With PBEsol, we obtain for the band of the skeletal bend at Mo bonded to three N and O (mixed with the Mo-N stretch of N bonded to C and Mo; skeletal bend at C bonded to three C and N; the higher in wavenumber of 2 such; one mode per cell) at the reacting site after the step O-H* + Mo(NtBu)2(NMe2)2 → O-Mo(NtBu)2(NMe2)* + HNMe2 on SiO₂(101) (α-cristobalite, 4.9 single silanols/nm²) (cell area 1.6 nm²) (remark: not checked against measurements; the product may have lower forms) an integrated IR absorption intensity per cell, polarised along the surface normal of 1.1 km/mol.
With harmonic transition-state theory on optB88-vdW//rev-vdW-DF2, we obtain for dissociation of adsorbed AlH(CH₃O) into adsorbed AlH and CH₃O on the Al-terminated (110) surface of D0₂₃ ZrAl₃ (remark: the same calculation in rev-vdW-DF2 missed its lab check on barriers) a log10(k_f/s⁻¹) at 200 °C of 5.8, a log10(k_f/s⁻¹) at 300 °C of 7.0, a log10(k_f/s⁻¹) at 400 °C of 7.8 and a log10 of the reverse rate constant in s⁻¹ at 300 °C, per site at unit coverages of 8.6.